DFT results

Calculations on La2MgN (Imma) with r2SCAN+rVV10 yield a mean Bader basin volume V_Bader of La of 27.9 Å3, a mean Bader basin volume V_Bader of Mg of 37.4 Å3 and a mean Bader basin volume V_Bader of N of 17.2 Å3. Calculations on tetragonal Mg3RhAg2 (P4/mmm, No. 123) with r2SCAN yield a mean Bader basin volume V_Bader of Mg of 5.9 Å3, a mean Bader basin volume V_Bader of Rh of 27.5 Å3 and a mean Bader basin volume V_Bader of Ag of 28.1 Å3. With r2SCAN, we obtain for orthorhombic YRhAl3 (Pnma, No. 62) a mean Bader basin volume V_Bader of Y of 17.1 Å3, a mean Bader basin volume V_Bader of Rh of 35.2 Å3 and a mean Bader basin volume V_Bader of Al of 13.6 Å3. Calculations on orthorhombic basic lanthanum carbonate (P2_12_12_1, No. 19) with r2SCAN yield a mean Bader basin volume V_Bader of La of 17.6 Å3, a mean Bader basin volume V_Bader of H of 2.4 Å3, a mean Bader basin volume V_Bader of C of 3.1 Å3 and a mean Bader basin volume V_Bader of O of 14.3 Å3. Calculations on hexagonal Fe6ZnGe6 (P6/mmm, No. 191) with r2SCAN yield a mean Bader basin volume V_Bader of Fe of 11.3 Å3, a mean Bader basin volume V_Bader of Zn of 13.3 Å3 and a mean Bader basin volume V_Bader of Ge of 16.5 Å3. With r2SCAN, we obtain for monoclinic Hf5ZrN3 (C2/m, No. 12) a mean Bader basin volume V_Bader of Hf of 17.6 Å3, a mean Bader basin volume V_Bader of Zr of 15.9 Å3 and a mean Bader basin volume V_Bader of N of 11.9 Å3. With r2SCAN, we obtain for hexagonal WNiP2 (P6_3/mmc, No. 194) a mean Bader basin volume V_Bader of W of 13.9 Å3, a mean Bader basin volume V_Bader of Ni of 9.8 Å3 and a mean Bader basin volume V_Bader of P of 15.0 Å3. With r2SCAN+rVV10, we obtain for C16H10F10KNO (P-1) a mean Bader basin volume V_Bader of K of 19.2 Å3, a mean Bader basin volume V_Bader of C of 8.5 Å3, a mean Bader basin volume V_Bader of O of 13.3 Å3, a mean Bader basin volume V_Bader of N of 13.6 Å3, a mean Bader basin volume V_Bader of H of 6.8 Å3 and a mean Bader basin volume V_Bader of F of 15.2 Å3. With r2SCAN, we obtain for rhombohedral Cs2PdPt3O6 (R-3m, No. 166) a mean Bader basin volume V_Bader of Cs of 33.5 Å3, a mean Bader basin volume V_Bader of Pd of 11.8 Å3, a mean Bader basin volume V_Bader of Pt of 18.1 Å3 and a mean Bader basin volume V_Bader of O of 13.0 Å3. With r2SCAN, we obtain for triclinic Yb2SiO4(CO3) (P-1, No. 2) a mean Bader basin volume V_Bader of Yb of 12.0 Å3, a mean Bader basin volume V_Bader of Si of 2.8 Å3, a mean Bader basin volume V_Bader of C of 2.7 Å3 and a mean Bader basin volume V_Bader of O of 13.2 Å3. With r2SCAN, we obtain for hexagonal InTi4N3 (P6_3/mmc, No. 194) a mean Bader basin volume V_Bader of In of 23.8 Å3, a mean Bader basin volume V_Bader of Ti of 9.1 Å3 and a mean Bader basin volume V_Bader of N of 11.5 Å3. Calculations on tetragonal MgNbPt6 (P4/mmm, No. 123) with r2SCAN yield a mean Bader basin volume V_Bader of Mg of 5.1 Å3, a mean Bader basin volume V_Bader of Nb of 11.3 Å3 and a mean Bader basin volume V_Bader of Pt of 17.8 Å3.